Calculated properties

Within HSE06, the Ge–Hf complex (Ge_Al–Hf_Al) in alpha-Al2O3 (charge +1, spin 1/2, about C3 symmetry, nucleus: Al with 6 O at 1.83 to 2.05 Å, 2.92 Å from the atom with the most spin, mean of 3 alike) (remark: this charge is never the stable one; the isotropic part lacks core polarization) is found to have a ²⁷Al Fermi contact coupling A_iso of -4.19 MHz and a b(²⁷Al) = (A_∥ − A_iso)/2 of 0.48 MHz.

Within r²SCAN on HSE06 geometries, Sb on N's site in wurtzite AlN (P63mc) (charge +3, spin 3/2, about C3v symmetry, nucleus: Al with 4 N at 1.85 to 1.91 Å, 4.93 Å from the atom with the most spin, mean of 6 alike) (remark: the ground state is unsure; the isotropic part lacks core polarization) is found to have a ²⁷Al Fermi contact coupling A_iso of 2.77 MHz and a b(²⁷Al) = (A_∥ − A_iso)/2 of 0.73 MHz.